Computed values

PBEsol run on trigonal Si3CGe2 (11-20) in P3m1, 5.5 Å film finished: average nearest-neighbour interatomic distance = 2.156 Å, slab thickness d between the centres of the outermost atoms = 4.745 Å, min. internuclear distance = 1.824 Å
PBE run on rhombohedral Hg2PBr (11-20) in R3m, 4.3 Å film finished: average nearest-neighbour interatomic distance = 2.494 Å, slab thickness d between the centres of the outermost atoms = 3.067 Å, min. internuclear distance = 2.442 Å
PBE run on rhombohedral Cd5SSe2Te2 (11-20) in R3m, 8.9 Å film finished: average nearest-neighbour interatomic distance = 2.656 Å, slab thickness d between the centres of the outermost atoms = 7.700 Å, min. internuclear distance = 2.504 Å
PBEsol run on orthorhombic ScTaFe (110) in Fmmm, 9.0 Å film (remark: doubtful) finished: average nearest-neighbour interatomic distance = 2.466 Å, slab thickness d between the centres of the outermost atoms = 8.550 Å, min. internuclear distance = 2.398 Å